DFT results

- thermal Ru ALD on a Ru(0001) substrate with CpRuMe(CO)2 as the precursor and O$_2$ followed by NH$_3$ as co-reactants, doses: 10 Pa for 2 s then 100 Pa for 10 s then 100 Pa for 10 s, with 5 s purges: a mean-field microkinetic model on optB88-vdW//rev-vdW-DF2 (worse than guessing on published processes) (remark: this model missed its lab check; the model has no sink for the precursor's carbon, so any that stays limits growth; self-limited growth) net Ru atom uptake per ALD cycle at 300 °C 3.2 atoms/nm², net Ru atom uptake per ALD cycle at 400 °C 3.3 atoms/nm²